Computed values

ring opening of adsorbed cyclo[CCHCHCHCHCH] to adsorbed CHCHCHCHCHC on the mixed N/Ti-terminated TiN(100) surface was studied in rev-vdW-DF2, where its breaking C–C bond length in the transition state equals 2.35 Å, its absolute value of the transition-state imaginary frequency, frozen slab equals 294 1/cm, its net charge on the adsorbate at the saddle point (Bader partitioning) equals -0.70 e and its zero-point energy correction to the forward activation energy equals -0.11 eV.
the reaction CHCCHCHCCHO* → CHCCHCHC* + HCO* on W(110) was studied in rev-vdW-DF2, where its breaking C–C bond length in the transition state equals 2.00 Å, its absolute value of the transition-state imaginary frequency, frozen slab equals 382 1/cm, its net charge on the adsorbate at the saddle point (Bader partitioning) equals -2.81 e and its zero-point energy correction to the forward activation energy equals -0.07 eV.
CCHCHCHCC* → CCHCHCHC* + C* on Ru(0001) was studied in rev-vdW-DF2, where its breaking C–C bond length in the transition state equals 2.04 Å, its absolute value of the transition-state imaginary frequency, frozen slab equals 265 1/cm, its net charge on the adsorbate at the saddle point (Bader partitioning) equals -1.28 e and its zero-point energy correction to the forward activation energy equals -0.05 eV.
CCHCHCCHC(a) → CHCCHCHC(a) + C(a) on Rh(111) precovered with 6.0 × 10¹⁴ O atoms/cm² (cell cross-section 1.01 nm^2) was studied in rev-vdW-DF2 (remark: the layer rearranges into a higher form than its reference, and a lower one may exist), where its breaking C–C bond length in the transition state equals 2.27 Å, its absolute value of the transition-state imaginary frequency, frozen slab equals 162 1/cm, its net charge on the adsorbate at the saddle point (Bader partitioning) equals -0.56 e and its zero-point energy correction to the forward activation energy equals -0.07 eV.
Within rev-vdW-DF2, the cleavage of chain-like *C6 into *CCCC and *C2 on the Si-terminated (111) facet of NiSi2 (chain-C6: a chain of bare carbon atoms) (remark: the surface itself rearranges) is found to have a breaking C–C bond length in the transition state of 2.34 Å, an absolute value of the transition-state imaginary frequency, frozen slab of 297 1/cm, a net charge on the adsorbate at the saddle point (Bader partitioning) of -4.77 e and a zero-point energy correction to the forward activation energy of -0.10 eV.
Within rev-vdW-DF2, *C2H5 → *CH3 + *CH2 on the Si-terminated (112) facet of tetragonal-phase WSi2 is found to have a breaking C–C bond length in the transition state of 2.08 Å, an absolute value of the transition-state imaginary frequency, frozen slab of 478 1/cm, a net charge on the adsorbate at the saddle point (Bader partitioning) of -0.72 e and a zero-point energy correction to the forward activation energy of -0.09 eV.
Within rev-vdW-DF2, scission of a ring bond in cyclo[CCHCHCHCH]*, yielding CHCHCHCHC*, on Mo(321) (remark: the barrier may be far too high, as the path may not begin at the reactant's lowest pose) is found to have a breaking C–C bond length in the transition state of 1.92 Å, an absolute value of the transition-state imaginary frequency, frozen slab of 368 1/cm, a net charge on the adsorbate at the saddle point (Bader partitioning) of -1.61 e and a zero-point energy correction to the forward activation energy of -0.19 eV.
Within rev-vdW-DF2, splitting off of C from adsorbed CH3C, leaving adsorbed CH3, on Si-terminated tetragonal MoSi2(112) is found to have a breaking C–C bond length in the transition state of 2.11 Å, an absolute value of the transition-state imaginary frequency, frozen slab of 451 1/cm, a net charge on the adsorbate at the saddle point (Bader partitioning) of -1.92 e and a zero-point energy correction to the forward activation energy of -0.11 eV.